crystal, system, theory, result
gaseous CoEt(CO)4⁻, "doublet, rearranged, anion of: tetracarbonyl(ethyl)cobalt", ωB97X-D3(BJ), charge on the Co atom from Hirshfeld population analysis (HPA) -0.10 e; Hirshfeld spin density on Co 0.65
gaseous Co(CO)2(NO)(PMe3)⁺, "doublet, cation of: dicarbonyl(nitrosyl)(trimethylphosphine)cobalt", ωB97X-D3(BJ), charge on the Co atom from Hirshfeld population analysis (HPA) 0.10 e; Hirshfeld group charge per coordinated carbonyl 0.15 e; Hirshfeld group charge of the nitrosyl 0.12 e; Hirshfeld partial charge on PMe3 0.48 e; Hirshfeld spin density on Co 1.53; Hirshfeld-integrated spin density on each CO fragment 0.04